First-principles data

Within r²SCAN, V<sub>2</sub>WMn (space group P4/mmm, no. 123) is found to have an electric field gradient (EFG) V<sub>zz</sub> at vanadium nuclei of 0.25 ×10²¹ V/m², an EFG asymmetry (V) of 0.00, an absolute value of eQV_zz/h at the vanadium nucleus of 0.317 MHz, a highest ν<sub>NQR</sub>(V) of 0.068 MHz, an electric field gradient (EFG) V<sub>zz</sub> at tungsten nuclei of 12.9 ×10²¹ V/m² and an EFG asymmetry (W) of 0.00.
SrBiO<sub>2</sub>Cl (space group Cmcm, no. 63) was studied in r²SCAN, where its electric field gradient (EFG) V<sub>zz</sub> at chlorine nuclei equals -1.31 ×10²¹ V/m², its EFG asymmetry (Cl) equals 0.00, its absolute value of eQV_zz/h at the chlorine nucleus equals 2.58 MHz and its highest ν<sub>NQR</sub>(Cl) equals 1.29 MHz.
Within r²SCAN, HfZnGa (space group P63/mmc) is found to have an electric field gradient (EFG) V<sub>zz</sub> at hafnium nuclei of -26.4 ×10²¹ V/m², an EFG asymmetry (Hf) of 0.00, an absolute value of eQV_zz/h at the hafnium nucleus of 2154 MHz, a highest ν<sub>NQR</sub>(Hf) of 462 MHz, an electric field gradient (EFG) V<sub>zz</sub> at zinc nuclei of 2.85 ×10²¹ V/m² and an EFG asymmetry (Zn) of 0.00.
Within r²SCAN, YMgGa<sub>3</sub> (space group Cmcm, no. 63) is found to have an electric field gradient (EFG) V<sub>zz</sub> at yttrium nuclei of -1.65 ×10²¹ V/m², an EFG asymmetry (Y) of 0.10, an electric field gradient (EFG) V<sub>zz</sub> at magnesium nuclei of -1.32 ×10²¹ V/m², an EFG asymmetry (Mg) of 0.21, an absolute value of eQV_zz/h at the magnesium nucleus of 6.37 MHz and a highest ν<sub>NQR</sub>(Mg) of 1.90 MHz.
Within r²SCAN, Th<sub>4</sub>Ge<sub>3</sub>N<sub>2</sub> (space group C2/m, no. 12) is found to have an electric field gradient (EFG) V<sub>zz</sub> at nitrogen nuclei of -0.96 ×10²¹ V/m², an EFG asymmetry (N) of 0.19, an absolute value of eQV_zz/h at the nitrogen nucleus of 0.474 MHz and a highest ν<sub>NQR</sub>(N) of 0.379 MHz.
K<sub>2</sub>FeP<sub>2</sub>O<sub>7</sub> (space group P-42<sub>1</sub>m, no. 113) was studied in r2SCAN+U, where its electric field gradient (EFG) V<sub>zz</sub> at potassium nuclei equals 1.29 ×10²¹ V/m², its EFG asymmetry (K) equals 0.47, its absolute value of eQV_zz/h at the potassium nucleus equals 1.88 MHz, its highest ν<sub>NQR</sub>(K) equals 0.972 MHz, its electric field gradient (EFG) V<sub>zz</sub> at iron nuclei equals -12.3 ×10²¹ V/m² and its EFG asymmetry (Fe) equals 0.00.
LaHfNi<sub>2</sub>Si<sub>2</sub> (space group P-3m1, no. 164) was studied in r²SCAN, where its electric field gradient (EFG) V<sub>zz</sub> at lanthanum nuclei equals -9.03 ×10²¹ V/m², its EFG asymmetry (La) equals 0.00, its absolute value of eQV_zz/h at the lanthanum nucleus equals 45.0 MHz, its highest ν<sub>NQR</sub>(La) equals 9.63 MHz, its electric field gradient (EFG) V<sub>zz</sub> at hafnium nuclei equals 7.15 ×10²¹ V/m² and its EFG asymmetry (Hf) equals 0.00.
Within r²SCAN, Ba<sub>2</sub>MgZn<sub>5</sub> (space group P1, no. 1) is found to have an electric field gradient (EFG) V<sub>zz</sub> at magnesium nuclei of 0.97 ×10²¹ V/m², an EFG asymmetry (Mg) of 0.34, an absolute value of eQV_zz/h at the magnesium nucleus of 4.65 MHz and a highest ν<sub>NQR</sub>(Mg) of 1.36 MHz.
RbScVCl<sub>6</sub> (space group P-31c, no. 163) was studied in r2SCAN+U+rVV10, where its electric field gradient (EFG) V<sub>zz</sub> at chlorine nuclei equals -5.91 ×10²¹ V/m², its EFG asymmetry (Cl) equals 0.29, its absolute value of eQV_zz/h at the chlorine nucleus equals 11.7 MHz and its highest ν<sub>NQR</sub>(Cl) equals 5.92 MHz.
sodium hexafluorobismuthate (space group R-3, no. 148) was studied in r²SCAN, where its electric field gradient (EFG) V<sub>zz</sub> at sodium nuclei equals -0.35 ×10²¹ V/m², its EFG asymmetry (Na) equals 0.00, its absolute value of eQV_zz/h at the sodium nucleus equals 0.892 MHz, its highest ν<sub>NQR</sub>(Na) equals 0.446 MHz, its electric field gradient (EFG) V<sub>zz</sub> at bismuth nuclei equals -2.82 ×10²¹ V/m² and its EFG asymmetry (Bi) equals 0.00.
Within r²SCAN, FeNiGe (space group P63/mmc) is found to have an electric field gradient (EFG) V<sub>zz</sub> at germanium nuclei of 8.03 ×10²¹ V/m², an EFG asymmetry (Ge) of 0.23, an absolute value of eQV_zz/h at the germanium nucleus of 38.1 MHz and a highest ν<sub>NQR</sub>(Ge) of 6.32 MHz.
K<sub>6</sub>MnSe<sub>4</sub> (space group P6<sub>3</sub>mc, no. 186) was studied in r2SCAN+rVV10, where its electric field gradient (EFG) V<sub>zz</sub> at manganese nuclei equals 0.21 ×10²¹ V/m², its EFG asymmetry (Mn) equals 0.00, its absolute value of eQV_zz/h at the manganese nucleus equals 1.70 MHz and its highest ν<sub>NQR</sub>(Mn) equals 0.511 MHz.
Ni<sub>2</sub>PtSe<sub>4</sub> (space group P-1, no. 2) was studied in r²SCAN, where its electric field gradient (EFG) V<sub>zz</sub> at nickel nuclei equals -7.31 ×10²¹ V/m², its EFG asymmetry (Ni) equals 0.29, its absolute value of eQV_zz/h at the nickel nucleus equals 28.6 MHz and its highest ν<sub>NQR</sub>(Ni) equals 14.5 MHz.
Within r²SCAN, Y<sub>2</sub>CoB<sub>6</sub> (space group Pbam, no. 55) is found to have an electric field gradient (EFG) V<sub>zz</sub> at cobalt nuclei of 4.08 ×10²¹ V/m², an EFG asymmetry (Co) of 0.44, an absolute value of eQV_zz/h at the cobalt nucleus of 41.5 MHz and a highest ν<sub>NQR</sub>(Co) of 8.71 MHz.
Within r²SCAN, BaCu<sub>3</sub> (space group P6<sub>3</sub>/mmc, no. 194) is found to have an electric field gradient (EFG) V<sub>zz</sub> at barium nuclei of -14.4 ×10²¹ V/m², an EFG asymmetry (Ba) of 0.00, an absolute value of eQV_zz/h at the barium nucleus of 82.3 MHz and a highest ν<sub>NQR</sub>(Ba) of 41.2 MHz.
Within r²SCAN, Ca2MgIr3Ge4 (space group P-4m2) is found to have an electric field gradient (EFG) V<sub>zz</sub> at calcium nuclei of 1.49 ×10²¹ V/m², an EFG asymmetry (Ca) of 0.27, an absolute value of eQV_zz/h at the calcium nucleus of 1.47 MHz, a highest ν<sub>NQR</sub>(Ca) of 0.313 MHz, an electric field gradient (EFG) V<sub>zz</sub> at magnesium nuclei of 1.03 ×10²¹ V/m² and an EFG asymmetry (Mg) of 0.00.
NaTaTeO<sub>6</sub> (space group P-31c, no. 163) was studied in r²SCAN, where its electric field gradient (EFG) V<sub>zz</sub> at sodium nuclei equals 0.007 ×10²¹ V/m², its EFG asymmetry (Na) equals 0.00, its absolute value of eQV_zz/h at the sodium nucleus equals 0.017 MHz, its highest ν<sub>NQR</sub>(Na) equals 0.009 MHz, its electric field gradient (EFG) V<sub>zz</sub> at tantalum nuclei equals 18.0 ×10²¹ V/m² and its EFG asymmetry (Ta) equals 0.00.
Within r²SCAN, ScMgGa (space group P6<sub>3</sub>/mmc, no. 194) is found to have an electric field gradient (EFG) V<sub>zz</sub> at scandium nuclei of -3.49 ×10²¹ V/m², an EFG asymmetry (Sc) of 0.00, an absolute value of eQV_zz/h at the scandium nucleus of 18.6 MHz, a highest ν<sub>NQR</sub>(Sc) of 3.98 MHz, an electric field gradient (EFG) V<sub>zz</sub> at magnesium nuclei of 1.76 ×10²¹ V/m² and an EFG asymmetry (Mg) of 0.00.
Within r2SCAN+U, LaMnAl<sub>11</sub>O<sub>19</sub> (space group P6<sub>3</sub>mc, no. 186) is found to have an electric field gradient (EFG) V<sub>zz</sub> at lanthanum nuclei of -11.1 ×10²¹ V/m², an EFG asymmetry (La) of 0.00, an absolute value of eQV_zz/h at the lanthanum nucleus of 55.1 MHz, a highest ν<sub>NQR</sub>(La) of 11.8 MHz, an electric field gradient (EFG) V<sub>zz</sub> at manganese nuclei of 0.154 ×10²¹ V/m² and an EFG asymmetry (Mn) of 0.06.
Within r²SCAN, SrPd (space group P63/mmc) is found to have an electric field gradient (EFG) V<sub>zz</sub> at strontium nuclei of 5.63 ×10²¹ V/m², an EFG asymmetry (Sr) of 0.00, an absolute value of eQV_zz/h at the strontium nucleus of 41.5 MHz, a highest ν<sub>NQR</sub>(Sr) of 6.92 MHz, an electric field gradient (EFG) V<sub>zz</sub> at palladium nuclei of -13.5 ×10²¹ V/m² and an EFG asymmetry (Pd) of 0.00.
Ti<sub>4</sub>PTe<sub>5</sub> (space group C2/m, no. 12) was studied in r²SCAN, where its electric field gradient (EFG) V<sub>zz</sub> at phosphorus nuclei equals -1.67 ×10²¹ V/m² and its EFG asymmetry (P) equals 0.23.
Within r²SCAN, CrPd5 (space group P-62m) is found to have an electric field gradient (EFG) V<sub>zz</sub> at chromium nuclei of -0.22 ×10²¹ V/m², an EFG asymmetry (Cr) of 0.00, an absolute value of eQV_zz/h at the chromium nucleus of 0.809 MHz and a highest ν<sub>NQR</sub>(Cr) of 0.404 MHz.
Within r²SCAN, Ti<sub>2</sub>TaPtN (space group P4/mmm, no. 123) is found to have an electric field gradient (EFG) V<sub>zz</sub> at titanium nuclei of -7.17 ×10²¹ V/m², an EFG asymmetry (Ti) of 0.36, an absolute value of eQV_zz/h at the titanium nucleus of 42.8 MHz, a highest ν<sub>NQR</sub>(Ti) of 9.06 MHz, an electric field gradient (EFG) V<sub>zz</sub> at tantalum nuclei of -31.6 ×10²¹ V/m² and an EFG asymmetry (Ta) of 0.00.
Within r²SCAN, Ni<sub>5</sub>CuSb<sub>2</sub> (space group I4/mmm, no. 139) is found to have an electric field gradient (EFG) V<sub>zz</sub> at copper nuclei of -5.36 ×10²¹ V/m², an EFG asymmetry (Cu) of 0.00, an absolute value of eQV_zz/h at the copper nucleus of 28.5 MHz, a highest ν<sub>NQR</sub>(Cu) of 14.2 MHz, an electric field gradient (EFG) V<sub>zz</sub> at antimony nuclei of 2.82 ×10²¹ V/m² and an EFG asymmetry (Sb) of 0.83.
Within r2SCAN+rVV10, K<sub>2</sub>CaCeSe<sub>4</sub> (space group P2/m, no. 10) is found to have an electric field gradient (EFG) V<sub>zz</sub> at calcium nuclei of 0.78 ×10²¹ V/m², an EFG asymmetry (Ca) of 0.07, an absolute value of eQV_zz/h at the calcium nucleus of 0.772 MHz, a highest ν<sub>NQR</sub>(Ca) of 0.165 MHz, an electric field gradient (EFG) V<sub>zz</sub> at cerium nuclei of 7.33 ×10²¹ V/m² and an EFG asymmetry (Ce) of 0.93.
Within r2SCAN+rVV10, La<sub>6</sub>PtP<sub>2</sub>Se<sub>3</sub> (space group C2/m, no. 12) is found to have an electric field gradient (EFG) V<sub>zz</sub> at phosphorus nuclei of 0.57 ×10²¹ V/m² and an EFG asymmetry (P) of 0.24.
Fe5Sn(PO4)6 (space group R3) was studied in r2SCAN+U, where its electric field gradient (EFG) V<sub>zz</sub> at tin nuclei equals 2.61 ×10²¹ V/m² and its EFG asymmetry (Sn) equals 0.18.
Within r2SCAN+rVV10, C<sub>8</sub>H<sub>7</sub>KO<sub>2</sub>S (space group P2<sub>1</sub>/c, no. 14) is found to have an electric field gradient (EFG) V<sub>zz</sub> at potassium nuclei of 1.51 ×10²¹ V/m², an EFG asymmetry (K) of 0.75, an absolute value of eQV_zz/h at the potassium nucleus of 2.20 MHz, a highest ν<sub>NQR</sub>(K) of 1.20 MHz, an electric field gradient (EFG) V<sub>zz</sub> at sulfur nuclei of 17.1 ×10²¹ V/m² and an EFG asymmetry (S) of 0.91.
Zr<sub>3</sub>Mo (space group P4/mmm, no. 123) was studied in r²SCAN, where its electric field gradient (EFG) V<sub>zz</sub> at molybdenum nuclei equals 3.75 ×10²¹ V/m², its EFG asymmetry (Mo) equals 0.00, its absolute value of eQV_zz/h at the molybdenum nucleus equals 2.00 MHz and its highest ν<sub>NQR</sub>(Mo) equals 0.599 MHz.
CaIr<sub>6</sub>In<sub>6</sub> (space group Immm, no. 71) was studied in r²SCAN, where its electric field gradient (EFG) V<sub>zz</sub> at calcium nuclei equals -0.39 ×10²¹ V/m², its EFG asymmetry (Ca) equals 0.32, its absolute value of eQV_zz/h at the calcium nucleus equals 0.387 MHz and its highest ν<sub>NQR</sub>(Ca) equals 0.082 MHz.
Within r2SCAN+rVV10, BaPdBi<sub>2</sub> (space group Cmcm, no. 63) is found to have an electric field gradient (EFG) V<sub>zz</sub> at barium nuclei of 0.70 ×10²¹ V/m², an EFG asymmetry (Ba) of 0.03, an absolute value of eQV_zz/h at the barium nucleus of 3.98 MHz, a highest ν<sub>NQR</sub>(Ba) of 1.99 MHz, an electric field gradient (EFG) V<sub>zz</sub> at palladium nuclei of -1.85 ×10²¹ V/m² and an EFG asymmetry (Pd) of 0.06.
LiY<sub>2</sub>Ti<sub>2</sub>O<sub>5</sub>S<sub>2</sub> (space group Immm, no. 71) was studied in r²SCAN, where its electric field gradient (EFG) V<sub>zz</sub> at titanium nuclei equals 4.35 ×10²¹ V/m², its EFG asymmetry (Ti) equals 0.78, its absolute value of eQV_zz/h at the titanium nucleus equals 26.0 MHz, its highest ν<sub>NQR</sub>(Ti) equals 5.20 MHz, its electric field gradient (EFG) V<sub>zz</sub> at sulfur nuclei equals -2.03 ×10²¹ V/m² and its EFG asymmetry (S) equals 0.14.